BaRhF5 in C2/c
functional: r2SCAN meta-GGA
electron mass (along c): 0.52 m_e
electron mass (normal to the bc plane): 25 m_e

UK5Se5 in C2/m
functional: r2SCAN+rVV10
electron mass (along b): 1.4 m_e

C16H11N4O3Re in P-1
functional: r2SCAN+rVV10
electron mass (along [101]): 4.8 m_e
electron mass (at 23° from a): 31 m_e

WK2F6 in C2/m
functional: r2SCAN+U
electron mass (along b): 4.5 m_e

C8H10BrNO in P-1
functional: r2SCAN+rVV10
electron mass (at 24° from [11−1]): 2.1 m_e
electron mass (at 16° from [1−10]): 2.5 m_e
electron mass (at 13° from [101]): 5.2 m_e

hexagonal alpha-Al2S3
functional: r2SCAN meta-GGA
electron mass (in the ab plane): 0.63 m_e
electron mass (along c): 0.66 m_e

C6H10Cl2CuN14 in P21/c
functional: r2SCAN+rVV10
electron mass (along c): 3.8 m_e
electron mass (along b): 5.3 m_e

Y3TbS6 in P2_1/m
functional: r2SCAN meta-GGA
electron mass (along b): 0.43 m_e
electron mass (normal to the ab plane): 0.95 m_e
electron mass (along a): 2.0 m_e

Mo2SrBa3O9 in P-3m1
functional: r2SCAN+U
electron mass (in the ab plane): 1.3 m_e
electron mass (along c): 1.3 m_e

IrNiSe6 in P-1
functional: r2SCAN meta-GGA
electron mass (at 8° from a): 1.5 m_e
electron mass (at 19° from the normal to the ab plane): 1.8 m_e
electron mass (at 18° from b): 4.6 m_e

C12H7Br2N in P2_1
functional: r2SCAN+rVV10
electron mass (at 2° from the normal to the bc plane): 3.9 m_e
electron mass (along b): 14 m_e
electron mass (at 2° from c): 34 m_e

NpAcTmO6 in P-31c
functional: r2SCAN meta-GGA
electron mass (in the ab plane): 28 m_e
electron mass (along c): 44 m_e

Pa2OBr8 in Immm
functional: r2SCAN+rVV10
electron mass (along a): 11 m_e

Al2SrTeO6 in C2/c
functional: r2SCAN meta-GGA
electron mass (at 4° from c): 1.8 m_e
electron mass (along b): 2.8 m_e
electron mass (at 4° from the normal to the bc plane): 4.7 m_e

Rh2Na2GeO6 in C2/m
functional: r2SCAN meta-GGA
electron mass (at 18° from a): 1.6 m_e
electron mass (along b): 3.4 m_e
electron mass (at 18° from the normal to the ab plane): 3.8 m_e

C9H5N3S in P-1
functional: r2SCAN+rVV10
electron mass (at 13° from the normal to the ab plane): 2.2 m_e
electron mass (at 13° from b): 7.3 m_e
electron mass (at 20° from the normal to the bc plane): 16 m_e

Li2SrTiO4 in P3121
functional: r2SCAN meta-GGA
electron mass (in the ab plane): 0.99 m_e
electron mass (along c): 0.85 m_e

MgHg4S5 in I-4m2
functional: r2SCAN+rVV10
electron mass (in the ab plane): 0.073 m_e
electron mass (along c): 0.10 m_e

RaV2(P2O7)2 in P-1
functional: r2SCAN+U
electron mass (along a): 6.0 m_e

Y5ScN6 in C2/m
functional: r2SCAN meta-GGA
electron mass (at 34° from the normal to the bc plane): 0.23 m_e
electron mass (along b): 0.23 m_e
electron mass (at 34° from c): 0.25 m_e

LiGeSbTe3 in P3m1
functional: r2SCAN+rVV10
electron mass (in the ab plane): 0.25 m_e
electron mass (along c): 0.92 m_e

HfO2 in P2_12_12
functional: r2SCAN meta-GGA
electron mass (along a): 0.59 m_e
electron mass (along b): 0.86 m_e
electron mass (along c): 1.6 m_e

AgS2 in Cc
functional: r2SCAN meta-GGA
electron mass (at 10° from a): 0.38 m_e
electron mass (along b): 0.48 m_e
electron mass (at 10° from the normal to the ab plane): 1.3 m_e

U2Tl3RbS6 in C2/m
functional: r2SCAN+rVV10
electron mass (along b): 15 m_e